compound & symmetry & system & theory & remark & mean electron effective mass [m_e] \\
\hline
orthorhombic BaSr$_{3}$O$_{3}$ & Ima2, #46 & - & PBEsol+D3 & doubtful & 0.29 \\
tetragonal YbAsO$_{4}$ (ytterbium arsenate) & I4$_{1}$/amd, #141 & uniaxial strain ∥ [001]: +3%, transverse dimensions constant & MS2 & - & 0.40 \\
Ba5N2SeS & Cm & - & r2SCAN meta-GGA & - & 0.52 \\
tetragonal CaAl$_{2}$ZrO$_{6}$ & P4/mmm, #123 & - & AM05 & - & 0.59 \\
cubic BeZn$_{3}$Se$_{4}$ & P$\bar{4}$3m, #215 & uniaxial strain ∥ [001]: +3%, transverse dimensions constant & MS-B86bl & - & 0.14 \\
HfTeSe4 & C2/m & - & r²SCAN+D3(BJ) & - & 0.15 \\
rhombohedral Ca$_{4}$MgTe$_{5}$ & R$\bar{3}$m, #166 & - & SOGGA & - & 0.37 \\
monoclinic C$_{26}$H$_{8}$F$_{4}$N$_{4}$S$_{2}$ & P2$_{1}$/c, #14 & pressure: 1.5 GPa & rVV10 & doubtful: the gap is so narrow that the bands may be inverted & 1.51 \\
orthorhombic ordered SnSe$_{0.5}$Te$_{0.5}$ & Pmn2$_{1}$, #31 & uniaxial strain ∥ [100]: +2.4%, transverse dimensions constant & r2SCAN meta-GGA & - & 0.23 \\
tetragonal Ag$_{3}$CuS$_{2}$ & I4$_{1}$/a, #88 & under biaxial strain of +0.8% in the (001) plane & r2SCAN meta-GGA & - & 0.45 \\
orpiment (arsenic trisulfide) & - & - & DFT-LDA & - & 0.94 \\
triclinic C$_{26}$H$_{10}$F$_{2}$N$_{4}$S$_{2}$ & P$\bar{1}$, #2 & - & DFT-LDA & - & 1.59 \\